Calculated properties

DFT (PBEsol) predicts that adsorbed atomic Br on the (111) surface of Cu [Fm-3m] (unreconstructed, with the B step (close-packed, with a triangular microfacet), on the vicinal (332) surface with terraces 11.7 Å wide, one Br per 7.6 Å of step, with Br at the step, bonded to 2 Cu of the step's edge) (remark: converged only to about 0.04 eV) has a ΔΦ relative to the clean surface of 0.35 eV.